Calculated properties

r2SCAN+SOC run on PdAuSb2 (space group P-3m1), (10-10) surface plane, 7.4 Å film finished: DOS near EF (about ±0.2 eV) = 0.504 states/eV per atom
rev-vdW-DF2 run on Ti4GaSn (space group P-6m2), (11-20) surface, 9.2 Å film finished: DOS near EF (about ±0.2 eV) = 1.202 states/eV per atom